Calculated properties

* Nb3W5 (Im-3m): HSE volume 16 Å³ per atom